Computed values

a (11-20)-oriented FrScSe2 surface (No. 194) (slab thickness = 10.0 Å) was studied in PET-MAD-S 1.6 (machine-learned potential), where its surface energy equals 0.36 J/m2.